First-principles data

the gas-phase dissociative electron attachment e⁻ + TiCpCl2 → TiCl2 + Cp⁻ / B2GP-PLYP-D3(BJ)//ωB97X-D3(BJ) (remark: not checked against measurements) / 0 K thermochemical limit for the reaction: 2.31 eV
GaF₂⁻ formation by electron attachment to gas-phase GaF₃ with loss of a neutral fluorine atom / r2SCAN-D4//ωB97X-D3(BJ) (remark: not checked against measurements) / 0 K thermochemical limit for the reaction: 2.27 eV
the gas-phase dissociative ionization e⁻ + GeS2 → GeS + S⁺ + 2 e⁻ / CCSD(T)//ωB97X-D3(BJ) (remark: not checked against measurements) / 0 K thermochemical limit for the reaction: 12.86 eV
gas-phase dissociative electron attachment e⁻ + W(NtBu)2(NMe2)2 → W(NtBu)2(NMe2) + NMe2⁻ / PBE0-D3(BJ)//ωB97X-D3(BJ) (remark: not checked against measurements) / 0 K thermochemical limit for the reaction: 3.22 eV
gas-phase dissociative electron attachment e⁻ + TiCl3(OSiMe3) → TiCl3⁻ + OSiMe3 / ωB97M-V//ωB97X-D3(BJ) (remark: not checked against measurements) / 0 K thermochemical limit for the reaction: 2.44 eV
the gas-phase ion-pair formation e⁻ + CrO2I2 → CrOI2⁺ + O⁻ + e⁻ / PBE0-D3(BJ)//ωB97X-D3(BJ) (remark: not checked against measurements; the double hybrid and the other functionals disagree; a ground state's spin is unsure) / 0 K thermochemical limit for the reaction: 11.82 eV
the gas-phase dissociative electron attachment e⁻ + GaH2(OMe) → GaH2⁻ + OCH3 / B2GP-PLYP-D3(BJ)//ωB97X-D3(BJ) (remark: not checked against measurements) / 0 K thermochemical limit for the reaction: 3.00 eV
dissociative electron ionisation of an isolated AlH(NH₃) molecule giving neutral Al(NH₃), H⁺ and 2 outgoing electrons / CCSD(T)//ωB97X-D3(BJ) (remark: not checked against measurements; a structure keeps a stray imaginary mode) / 0 K thermochemical limit for the reaction: 16.69 eV
gas-phase dissociative ionization e⁻ + Te(NHMe)2 → Te(NHMe)⁺ + NHMe + 2 e⁻ / CCSD(T)//ωB97X-D3(BJ) (remark: not checked against measurements; a ground state's spin is unsure) / 0 K thermochemical limit for the reaction: 9.76 eV
dissociative electron ionisation of isolated (CF₃)₂CO (products: CF₃CO, CF₃⁺, 2 e⁻), parent molecule: hexafluoroacetone / ωB97M-V//ωB97X-D3(BJ) / 0 K thermochemical limit for the reaction: 12.45 eV
the gas-phase dissociative ionization e⁻ + AlMe2(SiH3) → AlMe2 + SiH3⁺ + 2 e⁻ / B2GP-PLYP-D3(BJ)//ωB97X-D3(BJ) (remark: not checked against measurements) / 0 K thermochemical limit for the reaction: 10.98 eV
gas-phase dissociative ionization e⁻ + MoO2Cl2(py) → MoO2Cl2⁺ + pyridine + 2 e⁻, py: pyridine / B2GP-PLYP-D3(BJ)//ωB97X-D3(BJ) (remark: not checked against measurements) / 0 K thermochemical limit for the reaction: 12.84 eV